Computed values

Formula & Case & Functional & Remark & Solution energy (taking up hexagonal Nd2O3 and giving off monoclinic HfO2) [eV per Nd] \\
\hline
a free-standing (001) film of 6 cation layers cut from polar orthorhombic (Pca21) HfO2 & polar axis c, 1×2 cell, with 2 × (OH⁻ added on the positive face and H⁺ added on the negative face), doped with 2 Nd for Hf and 1 O vacancy per 52 Å² cell, dopants in the middle layers & LDA on r²SCAN+rVV10 geometries & not checked against measurements; the doped film is only metastable & -0.096 \\